trigonal MgZnNiTi3O9 (space group #143), at 600 K | r2SCAN+U | frequency at 50% cumulative lattice thermal conductivity: 81 cm^-1 | frequency at 90% cumulative lattice thermal conductivity: 188 cm^-1
orthorhombic Sr2ZnBiAs (space group #36), at 600 K | r2SCAN+rVV10 | frequency at 50% cumulative lattice thermal conductivity: 31 cm^-1 | frequency at 90% cumulative lattice thermal conductivity: 98 cm^-1
tetragonal Ba2SrFe2O6 (space group #139), at 300 K | r2SCAN+U | frequency at 50% cumulative lattice thermal conductivity: 55 cm^-1 | frequency at 90% cumulative lattice thermal conductivity: 279 cm^-1
rhombohedral CdGaSbTe (space group #160), at 300 K | r2SCAN+rVV10 | frequency at 50% cumulative lattice thermal conductivity: 38 cm^-1 | frequency at 90% cumulative lattice thermal conductivity: 80 cm^-1
La2O2(O2) (space group C2/m), at 300 K | r2SCAN meta-GGA | frequency at 50% cumulative lattice thermal conductivity: 76 cm^-1 | frequency at 90% cumulative lattice thermal conductivity: 170 cm^-1
rhombohedral CaSnS3 (space group #148), at 600 K | r2SCAN meta-GGA | frequency at 50% cumulative lattice thermal conductivity: 41 cm^-1 | frequency at 90% cumulative lattice thermal conductivity: 133 cm^-1
FeAl2O4 (space group I41/amd), at 300 K | r2SCAN+U | frequency at 50% cumulative lattice thermal conductivity: 91 cm^-1 | frequency at 90% cumulative lattice thermal conductivity: 320 cm^-1
monoclinic CoTi2O2(PO4)2 (space group #14), at 300 K | r2SCAN+U | frequency at 50% cumulative lattice thermal conductivity: 76 cm^-1 | frequency at 90% cumulative lattice thermal conductivity: 238 cm^-1
tetragonal Tb2O(SeO3)2 (space group #138), at 300 K | r2SCAN meta-GGA | frequency at 50% cumulative lattice thermal conductivity: 49 cm^-1 | frequency at 90% cumulative lattice thermal conductivity: 383 cm^-1
monoclinic Sr2ZnUO6 (space group #14), at 300 K | r2SCAN meta-GGA | frequency at 50% cumulative lattice thermal conductivity: 59 cm^-1 | frequency at 90% cumulative lattice thermal conductivity: 481 cm^-1
Mg30MnFeO32 (space group Pmmm), at 600 K | r2SCAN+U | frequency at 50% cumulative lattice thermal conductivity: 95 cm^-1 | frequency at 90% cumulative lattice thermal conductivity: 324 cm^-1
BaP3 (space group P21/c), at 600 K | r2SCAN+rVV10 | frequency at 50% cumulative lattice thermal conductivity: 40 cm^-1 | frequency at 90% cumulative lattice thermal conductivity: 95 cm^-1
monoclinic Sm2MnTiO6 (space group #14), at 600 K | r2SCAN+U | frequency at 50% cumulative lattice thermal conductivity: 53 cm^-1 | frequency at 90% cumulative lattice thermal conductivity: 198 cm^-1
hexagonal ZrSe2 (space group #186), at 600 K | r2SCAN+rVV10 | frequency at 50% cumulative lattice thermal conductivity: 49 cm^-1 | frequency at 90% cumulative lattice thermal conductivity: 125 cm^-1
olivine-type Ca2SiSe4, at 300 K | r2SCAN+rVV10 | frequency at 50% cumulative lattice thermal conductivity: 35 cm^-1 | frequency at 90% cumulative lattice thermal conductivity: 106 cm^-1
Ba3(PO4)2 (space group R-3m), at 600 K | r2SCAN meta-GGA | frequency at 50% cumulative lattice thermal conductivity: 47 cm^-1 | frequency at 90% cumulative lattice thermal conductivity: 218 cm^-1